{"compound": "clean amorphous Al2O3 surface", "system": "reaction HfCl4 → HfCl3* + Cl* (dissociative adsorption), 1.11 nm² supercell", "method": "r²SCAN+rVV10", "remark": "one patch of a glass that a learned potential made; so low a frequency is only rough", "lower limit for the imaginary reaction-coordinate frequency of the activated complex [cm⁻¹]": 49}
{"compound": "W (110), bare", "system": "reaction AlMe3 → C3H8Al* + H* (by C-H scission; AlMe3 = trimethylaluminium), 1.13 nm² supercell", "method": "rev-vdW-DF2//r²SCAN+rVV10", "remark": "not checked against measurements", "reaction energy from the separated reactants to the adsorbed products [eV]": -2.32}
{"compound": "amorphous InGaZnO4 (a-InGaZnO4)", "system": "O atom (bonded to 1 In, 1 Ga and 2 Zn; 3.23 Å from the defect) at interstitial H (charge -1; as a hydroxyl; nearest metals Zn at 2.3 Å, In at 2.4 Å, Zn at 2.4 Å, Zn at 2.5 Å and Zn at 2.8 Å)", "method": "LAK on r²SCAN geometries", "remark": "such values missed their lab check; a learned potential made the glass; it may ionize in a larger cell; metals trap two of the electrons, and in HSE06 such forms are almost never as stable as charge +1; includes a lasting rearrangement of the glass", "¹⁷O C_Q [MHz]": 2.57}
{"compound": "the reaction CH3C(CH2)(O)C(CH)CH2* → CH3C(CH)(O)C(CH)CH2* + H* on Ru(10-11)", "method": "r²SCAN+rVV10//rev-vdW-DF2", "remark": "the same calculation in rev-vdW-DF2 missed its lab check", "activation energy (Ea) relative to the adsorbed reactant state [eV]": 0.67}